Computed values

r2SCAN with half a core hole run on amorphous InGaZnO₄ generated with a cooling rate of 3 K/ps, O atom (neighbours Zn at 1.98 Å (which has 4 O), In at 2.03 Å (4 O), In at 2.13 Å (6 O); 2.42 Å from the defect) at an O vacancy (charge +2; the missing O was bonded to 1 In, 1 Ga and 2 Zn; nearest metals Zn at 2.1 Å, Zn at 2.3 Å, In at 2.5 Å, Zn at 3.0 Å and Ga at 3.1 Å), smeared by 1 eV, energy axis anchored to the peak position measured for ZnO (remark: such values missed their lab check; a learned potential made the glass; includes a lasting rearrangement of the glass) finished: oxygen K-edge photoabsorption onset (defined by σ reaching 0.25 Mb) = 531.03 eV, O K-edge absorption centroid position in the 528–548 eV window = 538.10 eV, O K-edge XAS peak position (1st of 2 peaks) = 534.0 eV, O K-edge NEXAFS peak energy (2nd peak out of 2) = 539.9 eV
r2SCAN with a full core hole run on amorphous phase of In-Ga-Zn-O with 2:1:1 cation stoichiometry, O atom (neighbours Ga at 1.86 Å (which has 4 O), Ga at 1.97 Å (5 O), In at 2.11 Å (6 O); 2.4 Å from the defect) at an O vacancy (charge 0; the missing O was bonded to 2 Ga and 1 Zn; nearest metals Zn at 1.5 Å, Ga at 1.6 Å, Ga at 2.3 Å, Ga at 2.5 Å and Ga at 3.4 Å), smeared by 1 eV, energy axis anchored to the peak position measured for ZnO (remark: such values missed their lab check; a learned potential made the glass) finished: oxygen K-edge photoabsorption onset (defined by σ reaching 0.25 Mb) = 531.66 eV, O K-edge absorption centroid position in the 528–548 eV window = 539.01 eV, O K-edge XAS peak position (1st of 3 peaks) = 534.7 eV, O K-edge NEXAFS peak energy (2nd peak out of 3) = 540.3 eV, energy of the 3rd of 3 absorption maxima at the oxygen K edge = 545.6 eV
r2SCAN with a full core hole run on amorphous In-Ga-O with In:Ga = 1:1, mean spectrum of 32 random O atoms, pristine structure, 1 eV smearing, energy scale set by matching the ZnO peak to experiment (remark: such values missed their lab check; a learned potential made the glass) finished: oxygen K-edge photoabsorption onset (defined by σ reaching 0.25 Mb) = 531.91 eV, O K-edge absorption centroid position in the 528–548 eV window = 538.54 eV, O K-edge XAS peak position (1st of 2 peaks) = 534.5 eV, O K-edge NEXAFS peak energy (2nd peak out of 2) = 537.8 eV
r2SCAN with a full core hole run on amorphous In-Ga-Zn oxide (In:Ga:Zn = 3:1:1), O atom (neighbours Ga at 1.81 Å (which has 4 O), In at 2.07 Å (5 O), In at 2.14 Å (6 O)), defect-free, quenched sample 2, 1 eV broadening, energy scale calibrated to ZnO's measured peak (remark: such values missed their lab check; a learned potential made the glass) finished: oxygen K-edge photoabsorption onset (defined by σ reaching 0.25 Mb) = 532.16 eV, O K-edge absorption centroid position in the 528–548 eV window = 538.58 eV, O K-edge XAS peak position (1st of 3 peaks) = 534.0 eV, O K-edge NEXAFS peak energy (2nd peak out of 3) = 536.3 eV, energy of the 3rd of 3 absorption maxima at the oxygen K edge = 544.2 eV
LAK with a full core hole on r2SCAN geometries run on amorphous In-Ga oxide (In:Ga = 3:1), O atom (neighbours In at 2.06 Å (which has 5 O), In at 2.16 Å (6 O), In at 2.19 Å (6 O), In at 2.32 Å (6 O)), defect-free, quenched sample 2, 1 eV broadening, energy scale calibrated to ZnO's measured peak (remark: such values missed their lab check; a learned potential made the glass) finished: oxygen K-edge photoabsorption onset (defined by σ reaching 0.25 Mb) = 531.52 eV, O K-edge absorption centroid position in the 528–548 eV window = 538.60 eV, O K-edge XAS peak position (1st of 3 peaks) = 533.4 eV, O K-edge NEXAFS peak energy (2nd peak out of 3) = 538.0 eV, energy of the 3rd of 3 absorption maxima at the oxygen K edge = 540.3 eV
LAK with a full core hole on r2SCAN geometries run on amorphous In-Zn-O with In:Zn = 1:1, O atom (neighbours Zn at 1.93 Å (which has 4 O), Zn at 1.99 Å (4 O), In at 2.10 Å (6 O), In at 2.24 Å (6 O)), no defects, quench #4, broadening = 1 eV, energy calibrated to expt. ZnO peak (remark: such values missed their lab check; a learned potential made the glass) finished: oxygen K-edge photoabsorption onset (defined by σ reaching 0.25 Mb) = 531.81 eV, O K-edge absorption centroid position in the 528–548 eV window = 538.65 eV, O K-edge XAS peak position (1st of 2 peaks) = 534.4 eV, O K-edge NEXAFS peak energy (2nd peak out of 2) = 539.1 eV
LAK with a full core hole on r2SCAN geometries run on amorphous phase of In-Ga-Zn-O with 5:1:6 cation stoichiometry, O atom (neighbours Zn at 2.12 Å (which has 4 O), In at 2.13 Å (5 O), In at 2.16 Å (5 O), Zn at 2.17 Å (5 O); 2.27 Å from the defect) at an O vacancy (charge +2; the missing O was bonded to 1 In and 3 Zn; nearest metals Zn at 2.0 Å, In at 2.3 Å, Zn at 2.4 Å, Zn at 2.5 Å and In at 3.6 Å), smeared by 1 eV, energy axis anchored to the peak position measured for ZnO (remark: such values missed their lab check; a learned potential made the glass) finished: oxygen K-edge photoabsorption onset (defined by σ reaching 0.25 Mb) = 531.14 eV, O K-edge absorption centroid position in the 528–548 eV window = 538.10 eV, O K-edge XAS peak position (1st of 6 peaks) = 532.3 eV, O K-edge NEXAFS peak energy (2nd peak out of 6) = 533.7 eV, energy of the 3rd of 6 absorption maxima at the oxygen K edge = 537.1 eV, oxygen K-edge absorption peak energy (4th of 6 peaks) = 539.3 eV
r2SCAN with half a core hole run on amorphous phase of In-Ga-Zn-O with 1:3:2 cation stoichiometry, O atom (of those within 4 Å) whose 1s level changes most at an O vacancy (charge 0) (remark: such values missed their lab check; a learned potential made the glass) finished: O K-edge XANES onset at 0.25 Mb (mean of the 3 sites with 1 In and 2 Ga nearest neighbours, broadened by 1 eV, energy scale aligned to the measured ZnO peak) = 531.83 eV, average K-edge X-ray absorption threshold of the 3 oxygen sites bound to 1 In, 2 Ga and 1 Zn, taken where the cross section reaches 0.25 Mb with 1 eV broadening and calibration against the measured peak of ZnO = 532.01 eV, mean O K-edge centroid energy for 16 sites (528–548 eV window, 1 eV broadening, calibrated against the experimental ZnO peak) = 538.99 eV, minimum over 16 sites of the intensity-weighted mean energy of the O K-edge absorption in the 528–548 eV range, with 1 eV broadening and calibration to the measured ZnO peak = 538.56 eV, spectral centre of mass of the O K-edge absorption (528 to 548 eV, 1 eV smearing, calibrated using the measured peak of ZnO, maximum among 16 sites) = 539.28 eV, 1σ(E_centroid) for O K-edge XAS over 16 sites = 0.22 eV
r2SCAN with half a core hole run on amorphous Ga2O3, O atom (neighbours Ga at 1.83 Å (which has 4 O), Ga at 1.87 Å (5 O), Ga at 2.19 Å (5 O)), defect-free, quenched sample 3, 1 eV broadening, energy scale calibrated to ZnO's measured peak (remark: such values missed their lab check; a learned potential made the glass) finished: oxygen K-edge photoabsorption onset (defined by σ reaching 0.25 Mb) = 532.26 eV, O K-edge absorption centroid position in the 528–548 eV window = 539.22 eV, O K-edge XAS peak position (1st of 5 peaks) = 535.0 eV, O K-edge NEXAFS peak energy (2nd peak out of 5) = 540.1 eV, energy of the 3rd of 5 absorption maxima at the oxygen K edge = 542.3 eV, oxygen K-edge absorption peak energy (4th of 5 peaks) = 545.0 eV
r2SCAN with half a core hole run on amorphous In-Zn-O with In:Zn = 1:3, O atom (neighbours Zn at 1.92 Å (which has 4 O), Zn at 1.93 Å (4 O), Zn at 1.96 Å (4 O), Zn at 2.02 Å (5 O)), no defects, quench #1, broadening = 1 eV, energy calibrated to expt. ZnO peak (remark: such values missed their lab check; a learned potential made the glass) finished: oxygen K-edge photoabsorption onset (defined by σ reaching 0.25 Mb) = 532.22 eV, O K-edge absorption centroid position in the 528–548 eV window = 539.22 eV, O K-edge XAS peak position (1st of 4 peaks) = 534.2 eV, O K-edge NEXAFS peak energy (2nd peak out of 4) = 536.4 eV, energy of the 3rd of 4 absorption maxima at the oxygen K edge = 538.3 eV, oxygen K-edge absorption peak energy (4th of 4 peaks) = 541.1 eV
r2SCAN with half a core hole run on amorphous In₂O₃ (a-In₂O₃), O atom (neighbours In at 2.06 Å (which has 5 O), In at 2.07 Å (6 O), In at 2.12 Å (6 O)), no defects, quench #4, broadening = 1 eV, energy calibrated to expt. ZnO peak (remark: such values missed their lab check; a learned potential made the glass) finished: oxygen K-edge photoabsorption onset (defined by σ reaching 0.25 Mb) = 531.22 eV, O K-edge absorption centroid position in the 528–548 eV window = 538.31 eV, O K-edge XAS peak position (1st of 2 peaks) = 533.5 eV, O K-edge NEXAFS peak energy (2nd peak out of 2) = 538.1 eV
r2SCAN with half a core hole run on amorphous phase of In-Ga-Zn-O with 10:1:1 cation stoichiometry, O atom (neighbours In at 2.15 Å (which has 3 O), In at 2.17 Å (5 O), In at 2.19 Å (5 O), In at 2.37 Å (6 O); 2.45 Å from the defect) at an O vacancy (charge 0; the missing O was bonded to 3 In; nearest metals In at 1.5 Å, In at 1.9 Å, In at 2.6 Å, In at 3.0 Å and In at 3.5 Å), smeared by 1 eV, energy axis anchored to the peak position measured for ZnO (remark: such values missed their lab check; a learned potential made the glass) finished: oxygen K-edge photoabsorption onset (defined by σ reaching 0.25 Mb) = 530.97 eV, O K-edge absorption centroid position in the 528–548 eV window = 538.05 eV, O K-edge XAS peak position (1st of 4 peaks) = 533.3 eV, O K-edge NEXAFS peak energy (2nd peak out of 4) = 535.0 eV, energy of the 3rd of 4 absorption maxima at the oxygen K edge = 538.2 eV, oxygen K-edge absorption peak energy (4th of 4 peaks) = 546.6 eV
LAK with a full core hole on r2SCAN geometries run on amorphous phase of In-Ga-Zn-O with 1:1:4 cation stoichiometry, O atom (neighbours Zn at 1.89 Å (which has 4 O), Zn at 1.99 Å (4 O), Zn at 2.03 Å (4 O), Zn at 2.08 Å (4 O)), no defects, quench #4, broadening = 1 eV, energy calibrated to expt. ZnO peak (remark: such values missed their lab check; a learned potential made the glass) finished: oxygen K-edge photoabsorption onset (defined by σ reaching 0.25 Mb) = 532.01 eV, O K-edge absorption centroid position in the 528–548 eV window = 538.38 eV, O K-edge XAS peak position (1st of 2 peaks) = 534.2 eV, O K-edge NEXAFS peak energy (2nd peak out of 2) = 541.2 eV
LAK with a full core hole on r2SCAN geometries run on amorphous phase of In-Ga-Zn-O with 1:2:1 cation stoichiometry, O atom (neighbours Ga at 1.82 Å (which has 4 O), Zn at 1.93 Å (4 O), In at 2.18 Å (6 O), Zn at 2.37 Å (5 O)), no defects, quench #3, broadening = 1 eV, energy calibrated to expt. ZnO peak (remark: such values missed their lab check; a learned potential made the glass) finished: oxygen K-edge photoabsorption onset (defined by σ reaching 0.25 Mb) = 532.14 eV, O K-edge absorption centroid position in the 528–548 eV window = 538.61 eV, O K-edge XAS peak position (1st of 4 peaks) = 533.5 eV, O K-edge NEXAFS peak energy (2nd peak out of 4) = 535.5 eV, energy of the 3rd of 4 absorption maxima at the oxygen K edge = 537.7 eV, oxygen K-edge absorption peak energy (4th of 4 peaks) = 545.6 eV